## reaction Ru(PhEt)(chd)* → Ru(PhEt)* + chd* on Ru(0001) precovered with 0.6 PhEt per nm², 1.59 nm² cell, PhEt: ethylbenzene, chd: 1,3-cyclohexadiene
harmonic transition-state theory on r2SCAN+rVV10//rev-vdW-DF2 results
remark: the same calculation in rev-vdW-DF2 missed its lab check on clean surfaces' barriers; the barrier may be too high, as the path starts above the reactants' lowest state; may be too fast, as any rise to the separated fragments isn't counted; further bonds break past the saddle
log10 of the forward rate constant in s⁻¹ (200 °C): -28.8
log10 of the forward rate constant in s⁻¹ (300 °C): -21.2
log10 of the forward rate constant in s⁻¹ (400 °C): -15.8
log10 of the reaction probability per collision from the gas (300 °C, if the layer doesn't block it): -20.7